DFT results

mu-Nb6Co7 (R-3m) by r2SCAN+rVV10 -> bandwidth of hyperbolic dispersion 0.00 eV, C*ab 2, CIE L* 83, redness (a*) 1, CIE b* 2, minimum plasma energy over polarizations 1.56 eV
Mn3Al2B2 (manganese aluminum boride) (Cmmm) by r2SCAN -> bandwidth of hyperbolic dispersion 0.00 eV, C*ab 6, CIE L* 74, redness (a*) 3, CIE b* 5, minimum plasma energy over polarizations 2.95 eV
Na2ZnGe3 (sodium zinc germanide) (Cm) by r2SCAN -> bandwidth of hyperbolic dispersion 0.00 eV, C*ab 3, CIE L* 75, redness (a*) 1, CIE b* -3, minimum plasma energy over polarizations 1.95 eV
Fe-Ga compound Fe8Ga (R-3) by r2SCAN -> bandwidth of hyperbolic dispersion 0.00 eV, C*ab 6, CIE L* 78.6, redness (a*) -1, CIE b* 6, minimum plasma energy over polarizations 5.56 eV
Mn-Al compound Mn3Al5 (P4/mmm) by r2SCAN -> bandwidth of hyperbolic dispersion 0.00 eV, C*ab 2, CIE L* 82, redness (a*) -1, CIE b* 2, minimum plasma energy over polarizations 2.53 eV
In2SbAs (P-4m2) by r2SCAN+rVV10 -> bandwidth of hyperbolic dispersion 0.00 eV, C*ab 2, CIE L* 68, redness (a*) 1, CIE b* 0.8, flat-surface absorptance averaged over the solar spectrum 62 %
Fe2Zn3 (I4/mmm) by r2SCAN -> bandwidth of hyperbolic dispersion 0.00 eV, C*ab 2, CIE L* 79, redness (a*) 0.00, CIE b* 2, minimum plasma energy over polarizations 6.33 eV
Ru-Cu-Al compound Ru2CuAl3 (Cmmm) by r2SCAN -> bandwidth of hyperbolic dispersion 0.00 eV, C*ab 8, CIE L* 75.3, redness (a*) -1, CIE b* 8, minimum plasma energy over polarizations 4.10 eV
D022 TiAl3 (I4/mmm) by r2SCAN -> bandwidth of hyperbolic dispersion 0.00 eV, C*ab 6, CIE L* 79, redness (a*) -5, CIE b* 2, minimum plasma energy over polarizations 4.15 eV
La-Zn-Ga compound La3ZnGa2 (P-3m1) by r2SCAN -> bandwidth of hyperbolic dispersion 0.00 eV, C*ab 5, CIE L* 83.3, redness (a*) -5, CIE b* 2, minimum plasma energy over polarizations 2.90 eV
Ti-Sn compound Ti2Sn3 (Cmce) by r2SCAN+rVV10 -> bandwidth of hyperbolic dispersion 0.00 eV, C*ab 3, CIE L* 78, redness (a*) 0.00, CIE b* 3, minimum plasma energy over polarizations 1.71 eV
LaMnPN (P4/nmm) by r2SCAN -> bandwidth of hyperbolic dispersion 0.00 eV, C*ab 5, CIE L* 61, redness (a*) 3, CIE b* -4, minimum plasma energy over polarizations 0.81 eV
Sc3AsTe2 (C2/m) by r2SCAN -> bandwidth of hyperbolic dispersion 0.23 eV, C*ab 3, CIE L* 59.7, redness (a*) -1, CIE b* -3, minimum plasma energy over polarizations 2.51 eV
Tm6Ni2Ge (thulium nickel germanide) (Immm) by r2SCAN -> bandwidth of hyperbolic dispersion 0.00 eV, C*ab 3, CIE L* 78, redness (a*) 1, CIE b* 3, minimum plasma energy over polarizations 1.68 eV
TaMn2B4 (tantalum manganese boride) (Immm) by r2SCAN -> bandwidth of hyperbolic dispersion 0.00 eV, C*ab 5, CIE L* 79, redness (a*) 0.00, CIE b* 5, minimum plasma energy over polarizations 3.74 eV
Sc4CP2 (R-3m) by r2SCAN -> bandwidth of hyperbolic dispersion 0.00 eV, C*ab 7, CIE L* 70, redness (a*) -1, CIE b* 7, flat-surface absorptance averaged over the solar spectrum 54 %